Calculated properties

[PBEsol] Ca₂HfGeO₆ in Fm3̄m, cubic: density = 6.022 g/cm3, average nearest-neighbor distance = 2.061 Å, cell parameter a = 7.782 Å, Ca–neighbour distance averaged over the 12 closest atoms = 2.752 Å
[PBEsol] Cd₂TeS in P4̄m2, tetragonal: density = 5.458 g/cm3, average nearest-neighbor distance = 2.620 Å, S–neighbour distance averaged over the 4 closest atoms = 2.567 Å, Te–neighbour distance averaged over the 4 closest atoms = 2.777 Å
[PBEsol] LaYSc2O6 in R3: density = 4.817 g/cm3, average nearest-neighbor distance = 2.135 Å, cell parameter a = 5.775 Å, cell parameter along the c axis = 14.81 Å, Y–neighbour distance averaged over the 6 closest atoms = 2.287 Å, La–neighbour distance averaged over the 6 closest atoms = 2.401 Å
[PBEsol] ZrTiSe₂S₂ in Cmmm, orthorhombic: density = 4.505 g/cm3, average nearest-neighbor distance = 2.484 Å, cell parameter a = 8.386 Å, cell length b = 8.999 Å, cell parameter along the c axis = 3.528 Å, S–neighbour distance averaged over the 3 closest atoms = 2.451 Å